Computed values

tetragonal intermetallic Nb$_8$Ru in I4/mmm, #139 by r²SCAN => bulk modulus B$_0$ 192 GPa
SrAu3Al2 in Pnma by r²SCAN => avg. Bader vol. (Sr) 20.0 Å^3, avg. Bader vol. (Au) 30.2 Å^3, avg. Bader vol. (Al) 7.5 Å^3
C9H16B9NO in P-1 by r2SCAN+rVV10 => elastic stiffness constant C$_{24}$ 0.5 GPa, elastic stiffness constant C$_{25}$ -0.8 GPa, elastic stiffness constant C$_{26}$ 0.9 GPa, elastic stiffness constant C$_{34}$ -0.5 GPa, elastic stiffness constant C$_{35}$ -4.8 GPa, elastic stiffness constant C$_{36}$ -1.3 GPa
Er(ClO4)3·H2O in P-1 by r2SCAN shifted to the HSE06 gap => n$_∞$ 1.62, electronic part of the relative permittivity (ε$_{el}$) 2.61, refractive index at a wavelength of 589 nm 1.63, static electronic birefringence 0.015, birefringence Δn at 589 nm 0.015, Abbe number 70
orthorhombic Gd2US5 in Pnma by r²SCAN => average Bader charge of Gd 1.95 e, average Bader charge of U 2.13 e, average Bader charge of S -1.20 e
tetragonal CoGaRhS$_4$ (cobalt gallium rhodium sulfide) in P4$_1$22, #91 by r²SCAN => slope of ln(magnetic moment) vs. ln(volume) 0.90, hydrostatic bulk modulus 110 GPa
tetragonal FrK$_2$CrO$_4$ (francium potassium chromium oxide) in I$\bar{4}$2m, #121 by r2SCAN+U shifted to the HSE06 gap => ordinary refractive index at 589 nm 1.79, refractive index along the c axis at 589 nm 1.77
orthorhombic O$_{14}$S$_3$Ta$_2$ in Pna2$_1$, #33 by r²SCAN => electron effective mass along a 2.1 mₑ, conduction-band effective mass along b 18 mₑ
monoclinic Li$_5$O$_4$Sb in P2$_1$/m, #11 by r²SCAN => 5s orbital population per Sb atom (occupied states) 1.3, occupied Sb 5s band center relative to the valence band maximum -6.88 eV, 5p orbital population per Sb atom (occupied states) 1.8, occupied Sb 5p band center relative to the valence band maximum -3.84 eV, 2p orbital population per O atom (occupied states) 5.3, occupied O 2p band center relative to the valence band maximum -2.51 eV
hexagonal BaGeO$_3$ (barium metagermanate) in P$\bar{6}$2m, #189 by r2SCAN+SOC => spin splitting of the valence band 0.00 meV, conduction-electron spin splitting 0.00 meV
C4H4CdCl2N6 in C2/c by r2SCAN+rVV10 => 1s orbital population per H atom (occupied states) 0.7, occupied H 1s band center relative to the valence band maximum -7.14 eV, 3p orbital population per Cl atom (occupied states) 5.7, occupied Cl 3p band center relative to the valence band maximum -1.11 eV
tetragonal Ag$_2$MnAlTe$_4$ (silver manganese aluminum telluride) in I$\bar{4}$, #82 by r2SCAN+rVV10 (remark: metallic, and in good metals electrons carry most of the heat) => ratio of bulk modulus to shear modulus 5.48, compressional wave velocity 3.26 km/s, shear-wave speed c$_s$ 1.25 km/s, v$_m$ 1.42 km/s, Debye temp. 135 K, amorphous limit of the lattice thermal conductivity 0.33 W/m·K
rhombohedral Rb$_2$K$_2$CdAs$_2$ (rubidium potassium cadmium arsenide) in R$\bar{3}$m, #166 by r2SCAN+rVV10 => energy separation between the two highest valence bands 0.07 eV
monoclinic AsAuO$_4$ in C2/c, #15 by r²SCAN => hole effective mass m$_h$* at 36° from [100] 1.5 mₑ, m$_h$ at 36° to the (001) plane normal 2.9 mₑ, hole effective mass along [010] 14 mₑ
monoclinic Ca$_2$NiO$_6$Po in P2$_1$/c, #14 by r2SCAN+U => EFG V$_{zz}$ (Ca) -2.65 ×10²¹ V/m², asymmetry parameter of the electric field gradient at Ca 0.41, size of the Ca NMR quadrupolar coupling C$_Q$ 2.62 MHz, maximum calcium nuclear quadrupole resonance (NQR) frequency 0.551 MHz, EFG V$_{zz}$ (Ni) -0.50 ×10²¹ V/m², asymmetry parameter of the electric field gradient at Ni 0.23
tetragonal BaGePtSi$_2$ in I4mm, #107 by r²SCAN => unscreened Drude ħω_p 4.52 eV, lowest bare plasma energy over all polarisations 3.54 eV, lowest-energy plasmon 13.03 eV, solar absorptance of an opaque sample 43 %, daylight transmittance of a 10 nm film 31 %, hyperbolic bandwidth 0.00 eV
Bi2CuNbO6 in P21/c by r2SCAN shifted to the HSE06 gap+SOC => RI at 589 nm (25° from the c axis) 2.74, n$_b$(589 nm) 2.76, refractive index at 589 nm for light polarized at 54° to a 2.89
tetragonal La$_4$Mn$_3$Sb$_8$ (lanthanum manganese antimonide) in I$\bar{4}$2m, #121 by r2SCAN+rVV10 => formation energy per atom -0.92 eV per atom
orthorhombic SrCaZnSb$_2$ (strontium calcium zinc antimonide) in Cmc2$_1$, #36 by HSE => theoretical E$_g$ 0.58 eV
monoclinic C$_5$H$_4$CaN$_2$O$_5$ in P2$_1$/c, #14 by r2SCAN+rVV10 shifted to the HSE06 gap => refractive index at 589 nm for light polarized at 12° to a 1.57, n$_b$(589 nm) 1.87, RI at 589 nm (32° from the c axis) 2.00
monoclinic SrAl$_2$Cl$_8$ (strontium tetrachloroaluminate) in P2/c, #13 by r2SCAN+rVV10 => average Bader charge of Sr 1.66 e, average Bader charge of Al 2.46 e, average Bader charge of Cl -0.82 e
NbPd12Cu3 in P4/mmm by r²SCAN => avg. Bader vol. (Nb) 12.3 Å^3, avg. Bader vol. (Pd) 15.4 Å^3, avg. Bader vol. (Cu) 11.4 Å^3
orthorhombic O$_5$SiV$_2$ in Fddd, #70 by r2SCAN+U => valence-band separation E$_{v1}$ − E$_{v2}$ within the VBM spin channel 0.35 eV
monoclinic MgMnF$_4$ (magnesium manganese fluoride) in C2/c, #15 by r2SCAN+U => energy above hull (E$_{hull}$) 38 meV atom⁻¹, crystal density 3.76 g/cm³